Computed values

- CoNi2Si6 (Immm), -1.5% biaxial strain in the (001) plane: MACE-MPA-0 (machine-learned potential) strain energy per atom 5.675 meV per atom, direction-averaged in-plane stress σip (positive for tension) -4.727 GPa
- rhombohedral CoNi4Si10 (R-3m, #166), -3% uniaxial strain along [0001], other dimensions held: GFN1-xTB (tight binding) strain energy per atom 6.294 meV per atom, axial stress under uniaxial loading (tensile positive) -5.083 GPa
- rhombohedral TiCoNiSi3 (R3m, #160), +2% biaxial strain in the (0001) plane: PET-OMat-S (machine-learned potential) strain energy per atom 8.147 meV per atom, direction-averaged in-plane stress σip (positive for tension) 4.489 GPa
- orthorhombic CdZnSn4O10 (Amm2, #38), -2% biaxial strain in the (010) plane: MACE-MPA-0 (machine-learned potential) strain energy per atom 7.387 meV per atom, direction-averaged in-plane stress σip (positive for tension) -4.274 GPa